Calculated properties

We ran LDA+SOC on Bi2Te3-type In<sub>2</sub>Te<sub>3</sub> (+2.4% strain along the [0001] axis, no transverse cell relaxation) and found that its density of states within about 0.2 eV of the Fermi energy is 0.378 states/eV per atom.